DFT results

We ran r2SCAN+D3(BJ) on monoclinic ZrPtS4 (space group P2/m) (ε_biax = -1% in the (100) plane) and found that its calculated band gap is 0.9 eV.

When orthorhombic In2O3 (space group Cmc21) is calculated with GW (G0W0 from HSE06), the calculated band gap is 3.4 eV. Experimentally, In2O3 (bixbyite, Ia-3) has a band gap of 2.7 eV (indirect, from optical absorption, approximate).

We ran WC on monoclinic Sc2CuAgO4 (space group C2/m) and found that its calculated band gap is 2.2 eV.

When LuSe5 (space group Cmcm) (on the lattice of ScSe5) is calculated with optB88-vdW, the calculated band gap is 0.0 eV.